First-principles data

DFT-PBE run on TaW2S5Se, freestanding sheet (remark: doubtful) finished: work function = 5.5 eV
DFT-PBEsol run on CdSiSeTe2, freestanding sheet, uniaxial strain of -0.5% in the sheet plane, transverse to the shortest primitive vector (remark: doubtful) finished: work function = 4.7 eV